{"compound": "KSc20As16Te8", "space_group": "P-3m1", "method": "r2SCAN meta-GGA", "ρ [g/cm³]": 4.59, "decomposition energy (negative if stable) [meV atom⁻¹]": 43, "E_coh [eV/atom]": 4.71, "Fermi-level density of states [per eV per atom]": 0.16}
{"compound": "Hg2Ga2S5", "space_group": "C2", "method": "r2SCAN meta-GGA", "ρ [g/cm³]": 5.48, "decomposition energy (negative if stable) [meV atom⁻¹]": 15, "E_coh [eV/atom]": 2.92}
{"compound": "BaHfSe3", "space_group": "Cmcm", "method": "r2SCAN+rVV10", "ρ [g/cm³]": 6.80, "decomposition energy (negative if stable) [meV atom⁻¹]": 36, "E_coh [eV/atom]": 5.31}
{"compound": "olivine-type Cd2GeO4", "space_group": "Pnma", "experimental value": "density = 6.4 g/cm³ (olivine, direct density measurement)", "method": "r2SCAN meta-GGA", "ρ [g/cm³]": 6.23, "decomposition energy (negative if stable) [meV atom⁻¹]": -33, "E_coh [eV/atom]": 4.02}
{"compound": "Sc30FeGdTe16S32", "space_group": "Pmm2, orthorhombic", "method": "r2SCAN+rVV10", "ρ [g/cm³]": 3.86, "decomposition energy (negative if stable) [meV atom⁻¹]": 46, "E_coh [eV/atom]": 5.30}
{"compound": "Ti6N7", "space_group": "P-3m1, trigonal", "method": "r2SCAN meta-GGA", "ρ [g/cm³]": 5.18, "E_coh [eV/atom]": 6.45, "Fermi-level density of states [per eV per atom]": 0.379}
{"compound": "TiGe2F8", "space_group": "C2/c, monoclinic", "method": "r2SCAN+U+rVV10", "ρ [g/cm³]": 3.70}
{"compound": "TiCa4N4", "space_group": "Cmcm, orthorhombic", "method": "r2SCAN meta-GGA", "ρ [g/cm³]": 3.04, "decomposition energy (negative if stable) [meV atom⁻¹]": 241, "E_coh [eV/atom]": 4.69}
{"compound": "Tl3Mg2Nb3O14", "space_group": "R-3m", "method": "r2SCAN meta-GGA", "ρ [g/cm³]": 7.01, "decomposition energy (negative if stable) [meV atom⁻¹]": 100, "E_coh [eV/atom]": 5.25}
{"compound": "BaPrAlO4", "space_group": "P212121", "method": "r2SCAN meta-GGA", "ρ [g/cm³]": 5.97, "decomposition energy (negative if stable) [meV atom⁻¹]": -13}
{"compound": "Ta4Hf2SrN10", "space_group": "Amm2, orthorhombic", "method": "r2SCAN meta-GGA", "ρ [g/cm³]": 9.78, "decomposition energy (negative if stable) [meV atom⁻¹]": 96, "E_coh [eV/atom]": 6.91}
{"compound": "KSmP2S6", "space_group": "P21", "method": "r2SCAN meta-GGA", "ρ [g/cm³]": 3.02, "decomposition energy (negative if stable) [meV atom⁻¹]": -24}